Computed values

Q: What does r²SCAN give for Ge4Sn4S2Te5Se (space group P2/m)?
A: The mean atomic volume is 26.8 Å^3/atom.